Calculated properties

compound; case; functional; remark; quadrupole coupling C_Q of ¹⁷O [MHz]
amorphous InGaZnO4 of low density (4.75 g/cm³); O atom (bonded to 1 In, 1 Ga and 2 Zn at 1.90 to 2.22 Å), defect-free, quenched sample 3; LAK on r2SCAN geometries; "such values missed their lab check; a learned potential made the glass"; 1.85